Computed values

With rev-vdW-DF2//r2SCAN+rVV10, we obtain for the reaction ZrH* + 3 F* → Zr vacancy + ZrHF3(g) at a top Zr atom (originally bonded to 6 F) on β-ZrF₄(1̄11) slab (1.80 nm² cell) (remark: not checked against measurements) a desorption energy (E_des) of the etch product of 2.00 eV. With r2SCAN+rVV10, we obtain for the reaction Cu(NMe3)2* + Cl* → Cu vacancy + CuCl(NMe3)2(g) at a top Cu atom (originally bonded to 3 Cl) on CuCl (110) surface (1.60 nm² cell) (remark: not checked against measurements; the whole slab distorted, so it may not be the real surface) a desorption energy (E_des) of the etch product of 2.21 eV. Calculations on the reaction Hf(HCOO)* + 3 F* → Hf vacancy + HfF3(HCOO)(g) at a top Hf atom (originally bonded to 6 F; already out on the surface, 6.3 Å from its lattice site) on fluorinated monoclinic HfO2(-111), with 18.3 F per nm² (in a rebuilt form of the surface, 1.31 nm² cell) with HSE06-D3(BJ)//r2SCAN+rVV10 (remark: not checked against measurements; includes a rearrangement of the surface; the surface has many rebuilt forms, and lower ones may exist; the surface is metastable, as it has a lower form) yield a desorption energy (E_des) of the etch product of 2.89 eV. With r2SCAN+rVV10, we obtain for the reaction Al(PEt3)* + 3 F* → Al vacancy + AlF3(PEt3)(g) at a top Al atom (originally bonded to 6 F) on sixfold-coordinated site on the α-AlF₃ (011̄2) surface (1.92 nm² cell) (remark: not checked against measurements; a state may be metastable) a desorption energy (E_des) of the etch product of 5.98 eV. With HSE06-D3(BJ)//r2SCAN+rVV10, we obtain for the reaction NiCl2(py)2* + 2 H* (on O) → Ni vacancy holding 2 H + NiCl2(py)2(g) (py = pyridine) at a top Ni atom (originally bonded to 5 O) on clean NiO(100) (1.38 nm² cell) (remark: not checked against measurements; a structure isn't fully relaxed; another spin state is close in energy) a desorption energy (E_des) of the etch product of 2.55 eV. With HSE06-D3(BJ)//r2SCAN+rVV10, we obtain for the reaction Co(THF)* + 2 Cl* → CoCl2(THF)(g) at the added Co atom (originally bonded to 4 Cl) on CoCl₂(101̄4) with a single extra CoCl₂ formula unit (1.49 nm² cell) (remark: not checked against measurements) a desorption energy (E_des) of the etch product of 1.69 eV. With RPBE//r2SCAN+rVV10, we obtain for the reaction Al(NH2)* + 2 F* → Al vacancy + AlF2(NH2)(g) at a top Al atom (originally bonded to 3 F and 3 O) on fluorinated alpha-Al₂O₃(0001), 10.2 F/nm² (in a rebuilt form of the surface, 1.37 nm² cell) (remark: not checked against measurements; the surface has many rebuilt forms, and lower ones may exist) a desorption energy (E_des) of the etch product of 3.52 eV. With RPBE//r2SCAN+rVV10, we obtain for the reaction Hf(TMEDA)* + 4 F* → Hf vacancy + HfF4(TMEDA)(g) (TMEDA = tetramethylethylenediamine) at a top Hf atom (originally bonded to 6 F) on amorphous-phase HfOF₂ (1.39 nm² cell) (remark: not checked against measurements; one site of one small amorphous model) a desorption energy (E_des) of the etch product of 0.11 eV. With HSE06-D3(BJ)//r2SCAN+rVV10, we obtain for the reaction SnBr3* + F* → Sn vacancy + SnFBr3(g) at a top Sn atom (originally bonded to 6 F) on SnF₄ (001) surface (1.65 nm² cell) (remark: not checked against measurements; a state may be metastable) a desorption energy (E_des) of the etch product of 2.17 eV. With rev-vdW-DF2//r2SCAN+rVV10, we obtain for the reaction Ba(NH3)* + 2 F* → Ba vacancy + BaF2(NH3)(g) at a top Ba atom (originally bonded to 7 F) on BaF₂ (111) surface (1.48 nm² cell) (remark: not checked against measurements) a desorption energy (E_des) of the etch product of 5.27 eV. Calculations on the reaction GaBr* + 2 F* → GaF2Br(g) at the added Ga atom (originally bonded to 6 F) on GaF₃(011̄2) with a single extra GaF₃ formula unit (2.01 nm² cell) with ωB97M-V//r2SCAN+rVV10 (remark: not checked against measurements) yield a desorption energy (E_des) of the etch product of 2.71 eV. Calculations on the reaction GaCl3(CH3CN)2* + 3 H* (on O) → Ga vacancy holding 3 H + GaCl3(CH3CN)2(g) at a top Ga atom (originally bonded to 3 O) on clean β-Ga₂O₃(010) surface (1.37 nm² cell) with rev-vdW-DF2//r2SCAN+rVV10 (remark: not checked against measurements; a state may be metastable; the surface is metastable, as it has a lower form) yield a desorption energy (E_des) of the etch product of 2.92 eV.